DFT results

Formula & Space group & experimental value & Functional & Spin moment per U atom [μB] \\
\hline
tetragonal triuranium silicide & - & - & MS2 & 0.00 \\
USi2 & I41/amd & - & vdW-DF3-opt2 & 1.65 \\
URu2Si2 & I4/mmm & ordered moment 0.03 μB (for U, approximate saturation moment) & RPBE & 1.91 \\
uranium diarsenide & P4/nmm & ordered moment 1.6 μB (for U, 4.2 K) & PBE0 & 1.94 \\
rock salt uranium monoxide & - & - & LDA & 1.32 \\
fluorite urania & - & ordered moment 1.8 μB (for U, neutron diffraction) & optB88-vdW & 1.70 \\
uranium tetraboride & P4/mbm & - & vdW-DF-cx & 0.00 \\